rev-vdW-DF2 gives the I adatom on Rh(111) at an initial EtCp coverage of 1.9 nm⁻² (1.57 nm² cell) a shortest bond from adsorbate I to surface Rh of 2.69 Å.